PBE0-D3(BJ) gives gaseous CuCp(CO) a dipole moment of the molecule, μ of 0.29 D, an energy of the highest occupied molecular orbital of -6.39 eV, a calculated HOMO/LUMO gap, ΔE_H-L of 5.21 eV, a zero point energy of 240.9 kJ/mol, a S°(298 K) of 347 J/(mol K) and a harmonic wavenumber of the strongest infrared band of 2178 1/cm.
HSE06 on r2SCAN geometries gives SiGe (F-43m) with Sb on 6.25% of the Ge sites (1.5×10²¹ cm⁻³) (ordered alloy, periodic array of neutral dopants, at the undoped r2SCAN lattice, no spin-orbit coupling) (remark: not checked against measurements; the sampled k-points may miss some valleys) an E_F relative to the CB edge (undoped host, equal number of excess electrons, jellium countercharge) of 0.376 eV.
DD-r2SCAN predicts that the V_O–S_O pair in alpha-quartz SiO2 (space group P3_221) (net magnetization 1 μB (q = +1), 0 μB (q = 0), metastable geometry for q = +1) (remark: one charge is never the lowest (negative U); such barriers missed their lab check, and real ones can be far lower) has a Marcus barrier height for hole trapping at the defect with charge 0 of 1.00 eV.
r²SCAN gives Te on Pt's site at the coherent twin boundary on (111) in Pt (space group Fm-3m) a Q_Bader(Te), site nearest the fault plane of 0.82 e, a d_min(Te–X) at the site nearest the fault plane, X = any neighboring atom of 2.819 Å, a Q_Bader(Te), far from the fault of 0.84 e, a nearest-neighbor distance of Te far from the fault of 2.809 Å and a relaxation volume far from the fault of 6.0 Å^3.
HSE gives vacant O site near the boundary between Al2O3 and Al0.25Ga0.75N(0001) (amorphous Al2O3 on Al0.25Ga0.75N(000-1) (N face), interface no. 2, 1.1 Å from the interface into the Al2O3, site with 3 Al nearest neighbours) (remark: one site in one model; a metastable level; the defect moves or rebonds away from this site; this method missed its lab check) a thermodynamic charge transition level ε(+1/0) referenced to the Al0.25Ga0.75N valence band maximum of 1.52 eV, a depth of the (+1/0) level below the Al0.25Ga0.75N conduction band minimum of 2.20 eV, a (+1/0) charge transition level above the a-Al2O3 VBM of 2.45 eV and an E_CBM(a-Al2O3) − ε(+1/0) of 2.98 eV.
r2SCAN on r2SCAN+rVV10 geometries gives the adsorbed product of the step O-H* + HfCl4 → O-HfCl3* + HCl on hydroxylated m-ZrO2(-111) at a bridging OH coverage of 4.5 nm⁻² (adsorbed at an areal density of 0.75/nm²) (remark: the product may have lower forms) a vacuum level with the adsorbate relative to that of the adsorbate-free surface of 1.00 eV.
optB88-vdW//rev-vdW-DF2 predicts that the elementary step CH3C(O)NC* + * → CH2C(O)NC* + H* on Ni(111) (remark: not checked against measurements) has a Δ_rE for separately adsorbed species of 0.81 eV.
HSE06-D3(BJ)//r2SCAN+rVV10 gives the reaction Hf* + 4 F* + 2 H2(g) → Hf vacancy + HfH2F2(g) + 2 HF(g) at a top Hf atom (originally bonded to 6 F) on HfF4 (100) surface (periodic surface cell, 1.52 nm² in area) (remark: r2SCAN+rVV10 missed its lab check on which materials etch) an energy of the overall reaction per atom removed of 7.33 eV.
rev-vdW-DF2 predicts that Al(C2H5)3 on Al/Ni-terminated NiAl(110) with 2.1 preadsorbed CH2CHCH2 per nm² (slab area 0.94 × 10⁻¹⁴ cm² per cell) has a minimum adsorbate–surface Al–Ni distance of 2.68 Å, a longest intra-adsorbate Al-C bond length of 2.04 Å and a longest C-C bond length in the adsorbate of 1.54 Å.
ωB97M-V/C-PCM//B3LYP-D4 predicts that the aq. reaction producing SiF(CH3)2(NH2) + SiH3(NH2) from Si(CH3)2(NH2)(NHSiH3) + HF (1 M undissociated species in pure water, implicit solvent only) (remark: checked against only a few measurements) has a Δ_rG(25 °C) of -88.5 kJ/mol.
HSE06-D3//r2SCAN+rVV10 gives SiH2(NHtBu)2 adsorbed on fluorinated β-Ga2O3(010), with 2.9 terminal F and 8.7 bridging F per nm² (adsorbed as the whole molecule, 0.49 per square nanometre) (remark: not checked against measurements; the surface is metastable, as it has a lower form; at best metastable, as a reacted form is lower in r2SCAN+rVV10; a bond of the surface opens) a binding energy to the surface (negative if bound) of -2.31 eV.
transition-state theory on rev-vdW-DF2//r2SCAN+rVV10 (no better than guessing on published processes) gives the initial uptake of MoCl5 after the inhibitor 3-hexyne (100 Pa; a layer with a one-molecule gap in each cell wherever it stays) on bare Mo(110) versus methylated amorphous SiO2 (SiOCH model) with 2.8 Si-CH3 per nm² and 1.4 OH per nm² (P_prec = 10 Pa) (remark: this method missed its lab check on sticking probabilities; first steps on ideal surfaces, not a film's selectivity; one patch of a glass that a learned potential made; the slab may have a lower form; this approach missed its lab check on selectivity; uptake on Mo(110) may be too high) a decadic logarithm of the uptake rate ratio r(Mo(110))/r(SiOCH) at 250 °C of 4.2, a decadic logarithm of the uptake rate ratio r(Mo(110))/r(SiOCH) at 400 °C of 4.3 and a decadic logarithm of the uptake rate ratio r(Mo(110))/r(SiOCH) at 550 °C of 4.4.
transition-state theory on r2SCAN+rVV10 predicts that the reaction [C2H3O2]* + Zr(NMe2)4 → NMe2* + [C2H3O2]Zr(NMe2)3* (Zr(NMe2)4 = tetrakis(dimethylamido)zirconium) at a full inhibitor layer of acetic acid (bound by AcOH → C2H3O2* + ½ H2; 5.6 per nm²), less one molecule per cell, on bare TiN(100) (1.78 nm² cell, gas at 10 Pa) (remark: not checked against measurements; from a constrained structure, not a true saddle; its electronic state is in doubt; the product can fall back, so it assumes a further step that takes 1 s; the top may be a constrained point on the way into the layer; with estimated vibrations) has a log10 of net reaction events per site per second at 150 °C, disregarding competing reactions of -12.4, a log10 of net reaction events per site per second at 250 °C, disregarding competing reactions of -14.0 and a log10 of net reaction events per site per second at 350 °C, disregarding competing reactions of -15.0.
PBE0-D3(BJ)//ωB97X-D3(BJ) predicts that the gas-phase dissociative ionization e⁻ + NiCpH → NiCp⁺ + H + 2 e⁻ (remark: not checked against measurements) has an E_th (thermochemical, 0 K) of 9.57 eV.
r2SCAN-D4/SMD//B3LYP-D4 with no outer waters gives the formation of [Zr(H3SiO4)2(OH)2(H2O)3] from [Zr(H3SiO4)(OH)3(H2O)2] and H4SiO4 in aqueous solution (ligand, in any protonation state: silicate) (remark: not checked against measurements, and ωB97M-V/SMD's mean absolute error on binding constants is 8.1 log units) a base-10 logarithm of the equilibrium constant at 25 °C of 0.1.
r2SCAN+rVV10 predicts that P_Se in a penta-PdSe2 single layer without substrate (remark: such values missed their lab check) has a donor level (1+/0) above E_v of -0.07 eV, a donor level (1+/0) below E_c of 1.68 eV, an ε(+1/0) vs. vacuum of -5.68 eV, an acceptor level (0/1−) above E_v of 1.24 eV, an acceptor level (0/1−) below E_c of 0.37 eV and an ε(0/-1) vs. vacuum of -4.37 eV.
rev-vdW-DF2//r2SCAN+rVV10 gives the reaction F* + HfCl4 → Cl* + HfFCl3 on amorphous Al2O3 surface with 7.2 F atoms per nm² (1.11 nm² of surface per supercell) (remark: not checked against measurements; one patch of a glass that a learned potential made; other bonds change too; the slab has a lower form) an adsorbed-product state energy with respect to the isolated reactants of -1.30 eV, an overall reaction energy, separated reactants to separated products of 0.02 eV and a gaseous product desorption energy of 1.32 eV.
r2SCAN with semicore states gives an O atom (bonded to 1 In and 3 Zn at 2.00 to 2.11 Å) in non-crystalline In–Ga–Zn oxide with [In]:[Ga]:[Zn] = 5:1:6 (quenched, defect-free, sample ID 2) (remark: such values missed their lab check; a learned potential made the glass) a ¹⁷O quadrupole coupling constant (C_Q) of -3.38 MHz.
GGA-PBEsol gives Mn_i migration in Hf1 O2 (space group Pca2_1) (path: the lowest for long-range travel along one line, charge +3) (remark: depends on the cell's size; not checked against measurements) an E_mig of 2.43 eV and a ΔV_m (> 0 if the migration barrier rises under compression) of 7.0 Å^3.
LAK on r2SCAN geometries gives an O atom (bonded to 2 In and 1 Ga; 2.81 Å from the defect) at an O vacancy (charge +2; the missing O was bonded to 1 In and 3 Ga; nearest metals In at 2.0 Å, Ga at 2.3 Å, Ga at 2.5 Å, Ga at 2.6 Å and Ga at 2.9 Å) in a-In-Ga-O (cation ratio In:Ga = 1:1) (remark: such values missed their lab check; a learned potential made the glass) a ¹⁷O quadrupole coupling constant (C_Q) of 5.65 MHz.
HSE06-D3(BJ) on r2SCAN+rVV10 geometries predicts that an antiparallel bilayer of HfS2 midway between AbC AcB and AbC BaC stacking (under a vertical pressure of 8 GPa, sites lettered from the bottom, anions in capitals) (remark: not checked against measurements; sensitive to the layer spacing, which this method didn't relax) has a relative energy (enthalpy) vs. AbC AcB stacking of 63.11 meV per unit cell.
r²SCAN gives an In atom (bonded to 5 O; 2.70 Å from the defect) at interstitial H (charge -1; as a hydroxyl; nearest metals Zn at 2.4 Å, Zn at 2.5 Å, Zn at 2.5 Å, Zn at 2.6 Å and Zn at 2.7 Å) in amorphous In-Zn oxide (In:Zn = 1:5) (remark: not checked against measurements; a learned potential made the glass; metals trap two of the electrons, and in HSE06 such forms are almost never as stable as charge +1; includes a lasting rearrangement of the glass; without the cell's charged background, about 0.2 eV higher per unit of positive charge; with the core hole its sign may differ) an initial-state ΔBE(In 1s) vs. the In mean in the defect-free film of 0.05 eV and an initial-state indium 1s core-electron binding energy minus that of the same atom without the defect of -0.08 eV.
r²SCAN gives the point defect Pt_i in Pt2 Si1 (space group I4/mmm) (remark: may depend on the cell's size) a defect relaxation volume (216-site supercell) of 15.5 Å^3, a minimum interatomic distance between the defect atom and Si of 2.52 Å and a Q_Bader(Pt), defect atom of -0.50 e.
r²SCAN gives Ge replacing W at a stacking fault with (110) fault plane in Si2 W1 (space group I4/mmm) (1/4[1-11] translation across the fault plane) a Q_Bader(Ge), site nearest the fault plane of -0.08 e, a d_min(Ge–X) at the site nearest the fault plane, X = any neighboring atom of 2.492 Å, a Q_Bader(Ge), far from the fault of 0.02 e, a nearest-neighbor distance of Ge far from the fault of 2.659 Å and a relaxation volume far from the fault of 7.3 Å^3.